Calculated properties

Cs3Co2F9 [#15] was studied in r²SCAN+U, where its vib. free energy (50 K) equals 40 meV per atom, its vib. free energy (100 K) equals 35 meV per atom, its vib. free energy (200 K) equals 16 meV per atom, its vib. free energy (298 K) equals -13 meV per atom, its vib. free energy (600 K) equals -143 meV per atom and its vib. free energy (1000 K) equals -373 meV per atom. Cs2Sr2(CO3)3 [I213] was studied in r2SCAN, where its average phonon frequency of the Cs atoms equals 71 cm^-1, its average phonon frequency of the Sr atoms equals 128 cm^-1, its average phonon frequency of the C atoms equals 1004 cm^-1 and its average phonon frequency of the O atoms equals 464 cm^-1.